Calculated properties

monoclinic Zr3Si3N8 in C2 | MACE-MPA-0 (machine-learned potential) | V/N 12 Å^3/atom
rhombohedral ordered Sn0.1Ge0.7Si0.2 in R3m, -1% biaxial strain parallel to (0001) | PET-MAD-S 1.6 (machine-learned potential) | V/N 23 Å^3/atom
Fe2CoPd in R3m | BLYP | average DOS within approximately ±0.2 eV of the Fermi level 0.890 states/eV per atom | average Fermi velocity 2.824 10⁵ m/s | spin polarization P close to the Fermi level -66.45 % | maximum site-projected spin moment 2.843 μ_B
spinel ZnIn2O4 in Fd-3m, +1% uniaxial strain along [110] | DFT (PBEsol) | V/N 13 Å^3/atom
SnGe3Se4 in Cm, +2.25% shear strain between [001] and [010] | DFT (PBEsol) | energy difference ΔE with respect to the unstrained lattice 1.861 meV per atom | shearing stress (τ) 1.266 GPa
21R-SiC in R3m, +1% biaxial strain parallel to (0001) | DFT (PBEsol) | hole eff. mass (directional harmonic avg.) 0.616 m₀ | energy difference ΔE with respect to the unstrained lattice 3.714 meV per atom | avg. in-plane stress (+ = tension) 5.713 GPa; vs observed: SiC (6H, P63mc): hole mass = 1 m_e (p-type, Hall measurements)
Fe5Cu4Pt in P4/mmm | PET-OMat-S (machine-learned potential) (remark: without LO-TO splitting) | highest Γ-point phonon frequency 259 cm⁻¹
tetragonal Ru5W4Ti in P4/mmm | r2SCAN meta-GGA | calculated band gap 0.0 eV
Ca4SnBi in P4mm | r2SCAN meta-GGA | average DOS within approximately ±0.2 eV of the Fermi level 0.692 states/eV per atom
monoclinic ordered In0.25Ga0.25Al0.5N in Cm, +2% biaxial (001) strain at constant perpendicular cell length | DFT (PBE) | hole eff. mass (directional harmonic avg.) 0.476 m₀ | energy difference ΔE with respect to the unstrained lattice 11.23 meV per atom | avg. in-plane stress (+ = tension) 7.017 GPa
chalcopyrite AgInS2 in I-42d | r2SCAN+rVV10 | hole eff. mass (directional harmonic avg.) 0.342 m₀
monoclinic NiPd4PtSi3 in Pm | RPBE | calculated band gap 0.0 eV
orthorhombic GeZr3O8 in C222 | MACE-MPA-0+D3(BJ) (machine-learned potential) | isotropic shear modulus μ (Hill approximation) 39.55 GPa | VRH-averaged elastic modulus E 109.7 GPa
kesterite-type SnZnCu2S4, +1.5% strain along [001], no Poisson relaxation | AM05 | calculated direct band gap 0.189 eV
Ga3P2As in P3m1 | DFT (PBEsol) | elastic modulus C33 164.5 GPa | elastic modulus C44 44.03 GPa | isotropic Poisson ratio (VRH) 0.241 | empirically estimated Vickers hardness 7.519 GPa | isotropic aggregate V_P 5.646 km s⁻¹ | transverse acoustic velocity v_T in polycrystalline form 3.297 km s⁻¹
monoclinic ordered In0.6Ga0.2Al0.2P in Cm | DFT (PBE) | calculated band gap 1.0 eV